Simulation summary

## Rb$_2$NaRhI$_2$Br$_4$ (C2/m, monoclinic)
HSE06 results
remark: doubtful: it includes the strain energy of another functional's geometry
energy of mixing from Rb2NaRhBr6 and Rb2NaRhI6 in the P-3m1 structure: -1.251 meV/atom